Computed values

[PBEsol] CaMgAgEu (space group F-43m) (remark: not the ground state): average volume per atom = 27.2 Å^3/atom
[DD-r²SCANH+SOC] Zr4Se7S (space group Cm): calculated lowest direct bandgap = 1.004 eV
[PET-OMat-S+D3(BJ) (machine-learned potential)] Cs2PbCl5Br (space group I4mm): formation energy per atom = -1.61 eV/atom
[TASK] Zn4SSe2Te (space group Pmm2): directional harmonic mean hole mass ⟨1/mh*⟩⁻¹ = 0.368 m_e